First-principles data

When N diffusion along the Σ13 (31-40)[0001] symmetric tilt grain boundary in hcp Ru is calculated with DFT (r2SCAN) (remark: this method missed its lab check), the migration barrier of the interstitial N (along [0001]) is 0.54 eV and the migration barrier of the interstitial N (along [5-720]) is 1.75 eV.